DFT results

crystal & symmetry & case & method & remark & result \\
\hline
reaction Al(C2H5)3* → Al(C2H5)2* + C2H5* on Al/Sc-terminated Al3Sc(111) precovered with 2.5 (MeCp) per nm² & - & A = 2.03 nm² & r2SCAN+rVV10//rev-vdW-DF2 & the same calculation in rev-vdW-DF2 missed its lab check on clean surfaces' barriers; the surface itself rearranges; the layer rearranges into a higher form than its reference, and a lower one may exist; may include a further rebuilding of the surface & activation barrier from the adsorbed reactant 1.00 eV \\
non-crystalline In–Ga–Zn oxide with [In]:[Ga]:[Zn] = 4:2:3 & - & O atom (bonded to 2 In and 2 Zn; 3.87 Å from the defect) at interstitial H (charge +1; as a hydroxyl; nearest metals In at 2.6 Å, In at 2.7 Å, In at 2.8 Å, In at 2.9 Å and Ga at 3.1 Å) & DFT-r2SCAN & such values missed their lab check; a learned potential made the glass & quadrupole coupling C_Q of ¹⁷O 2.40 MHz; field-gradient asymmetry η 0.43 \\
dimer-reconstructed Si₀.₅Ge₀.₅(100) bearing OH on Si and H on Ge in all dimers, in an alternating left-right pattern along the row & - & Ru atom (in O3Ru; bonded to 3 O, and to Ge of the surface) of reacted RuO4 (split into O2Ru (on Ge and Si), O (on Si) and O (on Ge and Si)), adsorbed at an areal density of 0.82/nm² & PBEsol ΔSCF on r2SCAN+rVV10 geometries & its lab check passed, but had no case like this; one random arrangement of the alloy; its calibration, in a metal, may not carry over; other products may be lower; less sure, as electrons probably drifted into a level that the hole pulls down; less sure for a transition metal in a compound & core-level Ru 3d5/2 binding energy (from the vacuum level of the adsorbate-free surface, calibrated to one measured line) 285.49 eV \\
Nb7B4C4 & Immm & r2SCAN structure, axes a < b < c & DFT-PBEsol & - & product ρλ of resistivity and mean free path (constant mean free path, along a) 13.9 ×10⁻¹⁶ Ω m²; product ρλ of resistivity and mean free path (constant mean free path, along b) 16.6 ×10⁻¹⁶ Ω m²; product ρλ of resistivity and mean free path (constant mean free path, along c) 59.2 ×10⁻¹⁶ Ω m²; product ρλ of resistivity and mean free path (constant mean free path, from the conductivity's mean over directions) 20.1 ×10⁻¹⁶ Ω m² \\
HfO₂/SiO₂/strained-Si₀.₇₅Ge₀.₂₅(001) stack (Si in-plane lattice parameter) & - & added P atom (bonded to 4 Si at 2.33 to 2.37 Å; 3.2 Å into the Si0.75Ge0.25 from the Si0.75Ge0.25/SiO2 interface at the channel's upper face) at P on Si's site with added H (charge 0; 1.9 Å into the Si0.75Ge0.25 from the Si0.75Ge0.25/SiO2 interface at the channel's upper face) in a stack & PBEsol ΔSCF on HSE06 geometries & atoms' shifts narrowly missed their lab check; one small model of the interface; the alloy is an ordered stand-in & core-level P 2p3/2 binding energy (from the valence band maximum of Si0.75Ge0.25, calibrated to one measured line) 129.86 eV \\
reaction iPr-dad* → CH3CH(CH3)NCHCH* + CH3CH(CH3)N* on Ni/Si-terminated NiSi(010) (axes b < a < c) & - & iPr-dad: 1,4-diisopropyl-1,4-diazabutadiene & r2SCAN+rVV10//rev-vdW-DF2 & the same calculation in rev-vdW-DF2 missed its lab check & activation barrier from the adsorbed reactant 0.69 eV; energy of the transition state relative to the gas-phase reactant -3.05 eV \\
a CuInP2S6-type monolayer of AgLaP2S6 & - & in a form with no polar shift, on its own relaxed lattice & DFT-r2SCAN & not checked against measurements & energy relative to the polar form 88.7 meV per 10-atom cell \\
Ru2Al3 & I4/mmm & Li migration by the vacancy mechanism, on Ru's site, paired with a vacancy of Ru & DFT-r2SCAN & - & magnetic moment of Li (in the lowest state) 0 μB; relaxation volume (in the lowest state) 1.7 Å³; shortest Li-Al distance (in the lowest state) 2.63 Å; shortest Li-Ru distance (in the lowest state) 3.05 Å \\
the aqueous cleavage of the Si-O bond of Si(OSiH3)3-OH (a cluster model of SiO2) by F⁻ & - & 3 further explicit waters, etchant at 1 mol/L, associative path & ωB97M-V/C-PCM//B3LYP-D4 & this method missed its lab check & log10 of the Eyring rate per bond in s⁻¹ (25 °C, 1 mol/L of etchant) -3.1 \\
c-BN & - & sulfur interstitial defect (Sᵢ), at the global minimum of its migration energy profile & DFT-HSE06 & a rival form or path lies close; not checked against measurements & relaxation volume (charge +2, Fermi level at the valence band top) 19.7 Å³; relaxation volume (charge +2, Fermi level at the conduction band bottom) 20.8 Å³ \\
pristine Mo(110) & - & surface Mo atom (bonded to 10 Mo, and to O of the adsorbate; 0.2 Å above the adsorbate-free surface's top heavy atom) beside intact adsorbed Hf(MeCp)2Me(OMe), adsorbed at an areal density of 0.65/nm² & PBEsol ΔSCF on r2SCAN+rVV10 geometries & its lab check passed, but had no case like this; partly dissociated, with a bond stretched by over 18%; at best metastable, as a reacted form is lower & core-level Mo 3d5/2 binding energy (from the Fermi level, calibrated to one measured line) 227.99 eV; core-level Mo 3d5/2 binding-energy shift (relative to the substrate's own line) 0.10 eV \\
amorphous InGaZn₄O₇ capped with amorphous Al₂O₃ & - & In atom (bonded to 6 O at 2.13 to 2.31 Å; bonded to the added O; 0.7 Å into the amorphous InGaZn4O7 from the interface) at interstitial O (charge 0; 1.4 Å into the amorphous Al2O3 from the interface) in a stack & DFT-HSE06 & one small model of the interface; includes a wider rearrangement of the stack; atoms move off their sites & intrinsic-atomic-orbital (IAO) charge of In (ground state) 1.25 e \\